{"formula": "NbS2", "sg": "P63/mmc, No. 194", "xc": "optB86b-vdW", "electronic density of states near the Fermi level (within about 0.4 eV) [states/eV per atom]": 0.595}
{"formula": "CrFeIr6", "sg": "Pmma, No. 51", "case": "2 + 2 superlattice", "xc": "SCAN", "remark": "not the ground state", "electronic density of states near the Fermi level (within about 0.4 eV) [states/eV per atom]": 0.699, "electron spin polarization in an energy window around EF [%]": 37.78, "largest on-site spin moment [Bohr magnetons]": 3.218}
{"formula": "Hf2Zr4Pt3Rh3", "sg": "Pmmm, No. 47", "case": "1 + 1 superlattice", "xc": "vdW-DF2", "electronic density of states near the Fermi level (within about 0.4 eV) [states/eV per atom]": 0.608}
{"formula": "ZrTaV2Ge2", "sg": "P4mm, No. 99", "xc": "r2SCAN-L", "electronic density of states near the Fermi level (within about 0.4 eV) [states/eV per atom]": 0.481}
{"formula": "Ag4PtAu", "sg": "P-3m1, No. 164", "case": "4 + 4 superlattice", "xc": "LDA", "electronic density of states near the Fermi level (within about 0.4 eV) [states/eV per atom]": 0.324}
{"formula": "LaCoGeP", "sg": "P4/nmm, No. 129", "xc": "HISS", "electronic density of states near the Fermi level (within about 0.4 eV) [states/eV per atom]": 0.276}
{"formula": "ZrTaNbN", "sg": "P4mm, No. 99", "case": "1 + 1 superlattice", "xc": "LAK", "electronic density of states near the Fermi level (within about 0.4 eV) [states/eV per atom]": 0.690}
{"formula": "CuNiO2", "sg": "P-4m2", "case": "2 + 2 superlattice", "xc": "PBEsol", "electronic density of states near the Fermi level (within about 0.4 eV) [states/eV per atom]": 0.574, "Hill-averaged shear modulus GH [GPa]": 33.78, "Young's modulus (Voigt–Reuss–Hill average) [GPa]": 95.55, "νH": 0.414}
{"formula": "Ti3Nb", "sg": "Pmmn, No. 59", "xc": "LAK", "electronic density of states near the Fermi level (within about 0.4 eV) [states/eV per atom]": 1.159}
{"formula": "AlInSe2", "sg": "Pmmm, No. 47", "case": "3 + 3 superlattice", "xc": "PBEsol", "electronic density of states near the Fermi level (within about 0.4 eV) [states/eV per atom]": 0.298}
{"formula": "ScNi4Zn", "sg": "F-43m", "xc": "PBEsol", "electronic density of states near the Fermi level (within about 0.4 eV) [states/eV per atom]": 0.754}
{"formula": "ScSe", "sg": "P63/mmc, No. 194", "xc": "PBEsol", "electronic density of states near the Fermi level (within about 0.4 eV) [states/eV per atom]": 0.478}
{"formula": "In2AsP", "sg": "P4/mmm, No. 123", "case": "1 + 1 superlattice", "xc": "SOGGA", "electronic density of states near the Fermi level (within about 0.4 eV) [states/eV per atom]": 0.497}
{"formula": "Ag2SnP2", "sg": "P-3m1, No. 164", "xc": "WC", "electronic density of states near the Fermi level (within about 0.4 eV) [states/eV per atom]": 0.406}
{"formula": "YAgGe", "sg": "P63/mmc", "xc": "r2SCAN", "electronic density of states near the Fermi level (within about 0.4 eV) [states/eV per atom]": 0.302}
{"formula": "PdRu", "sg": "P-3m1, No. 164", "case": "4 + 4 superlattice", "xc": "HSE06", "electronic density of states near the Fermi level (within about 0.4 eV) [states/eV per atom]": 0.918}